Calculated properties

Crystal	Theory	Schottky barrier height for electrons [eV]	measured
Zr3Si5/Si (Sc first, Ga fraction 1/3 in plane 2, doping 3 × 10²⁰ cm⁻³)	PBEsol interface lineup with HSE06 bulk band edges including spin-orbit coupling	0.608	-
Pt/GaAs(110)	r²SCAN	0.766	Pt on GaAs: Schottky barrier for electrons 0.95 eV (film, MOCVD-grown epilayer, I-V)